Cs3MnH5 [I4/mcm], neutral Mn vacancy, 36-atom cell by r2SCAN (remark: doubtful: the moment doesn't fit the electron count, so bands are partly filled on this k-mesh) -> total spin magnetic moment of the cell 14.51 μB, maximum site-projected spin moment 3.694 μB
ZrS2, sheet by HISS -> E$_{vac}$ − E$_{VBM}$ 7.57 eV
Pt4 Rh1 V5(110) slab [P4/mmm], 7.6 Å thick film by HSE06 -> workfunction 4.76 eV
Mo1 Nb2 Ta1 W2, film, in (100) orientation,, ≈10-Å-thick layer, indices in the ordered crystal's lattice basis by PBEsol -> workfunction 3.98 eV
As3 Ba2 Pd4 Zn1 [P$\bar{4}$m2] by LDA -> density of electronic states g(E) within roughly 0.4 eV on either side of the Fermi level 0.499 states/eV per atom
magnesium hafnate [R$\bar{3}$] by WC (remark: doubtful: it includes the strain energy of another functional's geometry) -> enthalpy of formation -3.30 eV/atom
Ag1 Al1 Ge1 Se4 [I$\bar{4}$], As atom occupying a Se lattice site (AsSe), substituted fraction x = 1/20 by r2SCAN -> total spin magnetic moment of the cell 1 μB, maximum site-projected spin moment 0.357 μB
Cu1 Rh1 Sn1 Ti1 [F$\bar{4}$3m], neutral antisite Ti on the Cu sublattice (TiCu), 32-atom simulation cell by vdW-DF2 (remark: doubtful: the moment doesn't fit the electron count, so bands are partly filled on this k-mesh) -> total spin magnetic moment of the cell 1.912 μB, maximum site-projected spin moment 0.918 μB
delafossite silver indium oxide(10$\bar{1}$0) slab, 4.7 Å thick film by r2SCAN -> average nearest-neighbor distance ⟨d$_{NN}$⟩ 2.049 Å, slab thickness between the outermost nuclei 3.973 Å, minimum distance between any two atoms 1.932 Å
MgHgTe2 [Pmn21] by SCAN+rVV10 -> reciprocal of the direction-averaged inverse hole effective mass 0.374 m0
S4 Se2 Sn2 Zr1 [C2/m], two-dimensional crystal, 2-layer-thick film by HISS -> E$_{vac}$ − E$_{VBM}$ 7.17 eV
Ge1 Ni5 Pt1 Si5 [Pm], neutral vacant Ni site (VNi) (site 3 of 5), 24-atom simulation cell by PBEsol -> density of electronic states g(E) within roughly 0.4 eV on either side of the Fermi level 0.309 states/eV per atom
Ca2 O1 S3 Sn1 [Pmc2$_{1}$] by r2SCAN -> cell volume per atom 20.5 Å^3/atom
Al8 Mo1 Ta1 Ti2 [Pmm2], Hg atom occupying an Al lattice site (HgAl) (site 3 of 8), substituted fraction x = 1/16 by BEEF-vdW -> density of electronic states g(E) within roughly 0.4 eV on either side of the Fermi level 0.535 states/eV per atom
InAl5N3As3 [Cm], Ge substituting for As (site 2 of 3), 1 in 9 by PBEsol -> energy of substitution 1.32 eV
AlB2-type TiB2 [P6/mmm], (10-11) surface, 12.1 Å film by MS0 -> density of electronic states g(E) within roughly 0.2 eV on either side of the Fermi level 0.221 states/eV per atom
Cd2 Hg3 S2 Te3 [R3m] by SevenNet-0 (machine-learned potential) -> polycrystalline shear modulus in the Voigt-Reuss-Hill approximation 8.94 GPa, Young's modulus E in the Hill approximation 24.77 GPa, C11 47.62 GPa, C12 28.66 GPa, C13 27.49 GPa, C33 62.97 GPa
Ba1 Ge3 Zn1 [I4mm] by PBEsol+D3(BJ) -> density of electronic states g(E) within roughly 0.4 eV on either side of the Fermi level 0.327 states/eV per atom
Ba2Au3Zn4Sn [C222], neutral Sn-on-Au antisite (4-fold site), 30-atom cell by r²SCAN+SOC -> density of electronic states g(E) within roughly 0.4 eV on either side of the Fermi level 0.434 states/eV per atom
Ni2FeTaO6 [R3], S substituting for O (site 1 of 2), 1 in 24 by PBEsol -> total spin magnetic moment of the cell 20 μB, maximum site-projected spin moment 3.689 μB
Ca6 Ga1 Mg1 [C2/m], Zn atom occupying a Ga lattice site (ZnGa), substituted fraction x = 1/4 by PET-OMat-S (machine-learned potential) -> energy of substitution 0.50 eV
AlGa4NP4 [P1] by MACE-MPA-0+D3(BJ) (machine-learned potential) -> polycrystalline shear modulus in the Voigt-Reuss-Hill approximation 44.05 GPa, Young's modulus E in the Hill approximation 114.0 GPa, maximum zone-centre phonon frequency ω$_{max}$ of the modelled cell 532.7 1/cm, excess enthalpy over a mechanical mixture of I$\bar{4}$ Al$_{5}$NP$_{4}$ and I$\bar{4}$ Ga$_{5}$NP$_{4}$ -8.276 meV atom⁻¹, Poisson's ratio (Hill) 0.294, empirically predicted hardness H$_{V}$ 6.652 GPa
Pt4In, (100) film, about 9 Å thick ({310} on the underlying cubic axes), with Ir for the outermost Pt by PBEsol -> average nearest-neighbor distance ⟨d$_{NN}$⟩ 2.651 Å, z$_{max}$ − z$_{min}$ of the atomic positions 8.047 Å, distance from a substituted site to the nearest host atom in the film 2.556 Å
Ge2 Ni1 Y1 Zn1(100) slab [I$\bar{4}$m2], 6.0 Å thick film by BEEF-vdW (remark: doubtful) -> density of electronic states g(E) within roughly 0.2 eV on either side of the Fermi level 0.585 states/eV per atom